Compound  Symmetry  Case  Functional  DOS near E_F (about ±0.4 eV) [states/eV per atom]
tetragonal La2Pt2CuAuZn4  P-4m2  superlattice period 1 + 1  PBEsol  0.532
orthorhombic MoPtSi  Pnma  -  LDA  0.658
tetragonal YZn2Al2  P4/nmm  -  PBEsol  0.265
LaTeO  Cmce  -  PBEsol  0.211
trigonal HfRh2AsP  P3m1  superlattice period 1 + 1  LDA  0.531
monoclinic Ta2MoWN2  P21/m  superlattice period 2 + 2  PBEsol  0.270
Ti2SeS  P-6m2  1 + 1 superlattice  PBEsol  0.348
orthorhombic IrGa  Pnma  -  LDA  0.536